Calculated properties

NaPH (P1); HSE06; calculated least direct gap: 2.88 eV; calculated band gap with spin-orbit coupling: 2.81 eV
Cd(CH4N2S)2(SCN)2 (P-1); r2SCAN+rVV10; nearest neighbours (N–H): 1.01 Å; nearest neighbours (C–N): 1.18 Å; nearest neighbours (C–S): 1.62 Å; nearest neighbours (Cd–N): 2.27 Å
Y3MgCo2 (P4/mmm); r2SCAN + SOC; orbital moments (spins along c, Co): 0.053 μB; orbital moments (spins along a, Co): 0.055 μB
SrVI4 (C2/m); HSE06; sizes of the largest moments within atomic spheres (V): 2.73 μB
Mn6 Na1 O24 P7 (P2_1/m); r2SCAN+U; log moment slope with log volume: 0.05; hydrostatic bulk modulus: 91.5 GPa
Bi1 In2 Se1 (I4_1/amd); r2SCAN+rVV10; absorption of a small sphere in water (400 to 700 nm): 11 μm²/μm³; absorption of a small sphere in water (700 to 1350 nm): 6.0 μm²/μm³
Au1 Hf5 Ru4 (P4/mmm); r2SCAN; states at the Fermi level: 0.32 per eV per atom
Cr1 Ir2 Ta1 (P4/mmm); r2SCAN; states at Fermi level with spin-orbit coupling: 0.35 per eV per atom; cohesive energy with spin-orbit coupling: 6.48 eV/atom
Bi1 Ca2 Pd6 Sb1 (C2/m); r2SCAN; mean Bader basin volume (Ca): 13.7 Å³; mean Bader basin volume (Pd): 20.7 Å³; mean Bader basin volume (Bi): 26.3 Å³; mean Bader basin volume (Sb): 23.7 Å³
Br2 Ge1 Te4 Tl5 (Amm2); r2SCAN+rVV10; states at Fermi level with spin-orbit coupling: 0.16 per eV per atom
Na2TlMnF8 (C2/m); r2SCAN+U; volume: 13.9 Å³ per atom
Tc1 Zn2 Zr3 (P4/mmm); r2SCAN; field gradient Vzz (Tc): 3.30 ×10²¹ V/m²; field gradient's asymmetry (Tc): 0.00; quadrupole coupling size (Tc): 10.3 MHz; highest NQR line (Tc): 1.72 MHz; field gradient Vzz (Zn): 0.62 ×10²¹ V/m²; field gradient's asymmetry (Zn): 0.00
Al7 La3 Pt4 (C2/m); r2SCAN; interband ε2 (3 eV): 11; interband ε2 (5 eV): 8.3
Ir1 Np1 O6 Rb1 (Imma); r2SCAN; energy above hull: 58 meV/atom; cohesive energy: 5.27 eV/atom; density: 6.92 g/cm³; formation energy with spin-orbit coupling: -2.070 eV/atom
Al4 Ga1 Pd3 Y2 (P-4m2); r2SCAN; plasma frequency: 4.88 eV; rms Fermi velocity: 5.38 ×10⁵ m/s; resistivity times mean free path: 12.1 ×10⁻¹⁶ Ω m²; lowest plasma frequency: 3.16 eV; highest plasma frequency: 5.55 eV; resistivity times mean free path along best axis: 9.32 ×10⁻¹⁶ Ω m²
Li3 Sc3 Se8 Ti1 (R-3m); r2SCAN; energy of formation: -1.71 eV per atom